DFT results

| crystal | space group | method | lattice parameter a [Å] | b-axis lattice constant [Å] | c lattice constant [Å] | crystallographic density D_x [g/cm3] | avg. NN distance r_NN [Å] | shortest O–neighbor distance in the first coordination shell [Å] |
|---|---|---|---|---|---|---|---|---|
| C16H10ZnN4O2 | P-1 | HSE06+D3 | 3.855 | 8.435 | 10.44 | 1.786 | 1.195 | 1.275 |